ScInSn in F-43m
functional: PBE
cell volume per atom: 28 Å3/atom

Re3NbS5Se3 in P3m1
functional: r²SCAN+D3(BJ)
cell volume per atom: 19 Å3/atom